DFT results

bare, unpassivated amorphous InGaZnO₄, surface In atom (bonded to 4 O, and to I of the adsorbate; 1.1 Å below the adsorbate-free surface's top heavy atom) beside intact adsorbed SiH2I2, coverage 0.86 per nm² by r2SCAN+rVV10 (remark: one small patch, and a learned potential made the glass; at best metastable, as a reacted form is lower) -> d_min(In–O) 1.98 Å, longest In–O bond length 2.37 Å, In(surface)-I(adsorbate) bond distance 3.16 Å
V_O with 2 N substituting for 2 adjacent O, near the amorphous HfO₂/amorphous InGa₃Zn₂O₈ interface, 0.7 Å into the amorphous InGa3Zn2O8 from interface 1 by TASK (remark: one site in one model; a metastable level in HSE06; the glass itself may hold the carrier; the same calculation in HSE06 missed its lab check) -> E(-1/-2) − EV, with EV of amorphous InGa₃Zn₂O₈ 1.91 eV
Ru (P63/mmc), Ar on Ru's site at the prismatic ⟨a⟩ edge dislocation, Burgers vector 1/3⟨11-20⟩, line along [0001], glide plane (1-100), one defect per 8.5 Å of line by DFT (PBEsol) -> Ar nearest-neighbour distance in bulk 2.67 Å, q_Löwdin(Ar), bulk 0.39 e
free pair of neutral yttrium and hafnium atoms, lowest electronic state found, spin-unrestricted by scalar-relativistic CCSD(T) (remark: unlike r2SCAN's) -> net unpaired electron count at an internuclear distance of 1.6 Å 1, net unpaired electron count at an internuclear distance of 2.4 Å 1
an extra Bi atom in amorphous Si3N4, Fermi level at mid-gap by r2SCAN+rVV10 on r2SCAN geometries (remark: not checked against measurements; a learned potential made the glass; the guest binds to a flaw of the glass in some cells) -> most stable charge state 1 e
interstitial O₂ in amorphous InGaZnO_x (In:Ga:Zn = 2:1:1), at a site beside a void where it rests at charge 0 as a triplet O2 molecule, with O bonded to In at 2.43 Å, and O bonded to no metal by HSE06 (relaxed in HSE06) (remark: a learned potential made the glass; not checked against measurements, and a related check on crystals missed; one site in one model) -> effective U parameter (correlation energy) 0.55 eV
germanium (100) surface, initially bare with p(2×2) buckled dimers, with 12.5 × 10¹⁴ F atoms/cm² adsorbed, 1.28 nm² cell by HSE06//r2SCAN+rVV10 (remark: a rebuilt layer, which a real surface needn't reach; r2SCAN+rVV10 missed its lab check on level shifts) -> ΔV_vac relative to the unmodified surface, referenced to the bulk-like potential in the slab interior 2.71 eV
gaseous C2H3, name: vinyl radical by ωB97X-D3(BJ) -> Hirshfeld partial charge on the CH unit -0.01 e, Hirshfeld partial charge on the CH₂ unit 0.01 e, Hirshfeld spin population on the CH group 0.89, Hirshfeld spin population on the CH₂ group 0.11
surface reaction Al(C₂H₅)(CH₃O)_ads → Al(CH₃O)_ads + C₂H₅_ads on Al₃Ta(110), Al termination by r2SCAN+rVV10//rev-vdW-DF2 (remark: the same calculation in rev-vdW-DF2 missed its lab check) -> activation barrier relative to the adsorbed reactant 1.04 eV
gaseous SiF(NH2)2, name: diamidofluorosilicon by PBE0-D3(BJ)//ωB97X-D3(BJ) (remark: not checked against measurements) -> IE_v 8.05 eV, adiabatic ionisation energy 6.42 eV, vertical electron affinity EA_v 0.40 eV, adiabatic EA 0.99 eV, vertical detachment energy (VDE) of the anion 2.02 eV
RuAl (Pm-3m, cubic), off-center O on the Ru site by DFT (PBEsol) (remark: not checked against measurements) -> E_f − E_f,min for O sites, Ru-rich limit bounded by zero native defect formation energy 1.37 eV, E_f − E_f,min for O sites, Al-rich limit bounded by zero native defect formation energy 0.23 eV, formation energy relative to the most stable O site, at the midpoint of the chemical potential range 0.80 eV
adsorbate layer of AlCl on Al₃Ti(110) with Al termination, 1.4 nm² cell by r2SCAN+rVV10//rev-vdW-DF2 (remark: not checked against measurements; the surface itself rearranges) -> integral adsorption energy per adsorbate at 8.6 nm⁻² (negative if bound) -2.31 eV, integral adsorption energy per adsorbate at 11.4 nm⁻² (negative if bound) -2.07 eV
the gas-phase reaction [InEtCl2]2 → 2 InEtCl2 by CCSD(T)//PBE0-D3(BJ) -> enthalpy of dissociation at 298 K 138.6 kJ mol⁻¹
gaseous WCp⁻, triplet, anion of: (cyclopentadienyl)tungsten by B2GP-PLYP-D3(BJ)//ωB97X-D3(BJ) (remark: the singlet is spin-contaminated, so the true gap is probably about twice this; a ground state's spin is unsure; spin-contaminated) -> singlet–triplet electronic energy gap (ES − ET) -0.04 eV
SiH₂I/TiSi₂(021) adsorption system (C49 phase, Si outermost layer, axes ordered a < c < b) by optB88-vdW//rev-vdW-DF2 (remark: the same calculation in rev-vdW-DF2 missed its lab check) -> E_form (ref. SiH₄(g), HI(g), H₂(g)) -1.74 eV
α-cristobalite SiO₂(101) surface with 4.9 single silanols/nm², etch step (*O)3SiF + H2O(g) + H2O(g) → (*O)2SiF(OH) + *OH + H2O(g) (H2O breaking the Si-O back bond, with a second H2O as the proton's relay), 1.63 nm² cell by r2SCAN+rVV10 (remark: this method missed its lab check on barriers; a better way to the gas may need less) -> overall energy barrier (largest increase from any state to a subsequent one, including desorption) 1.49 eV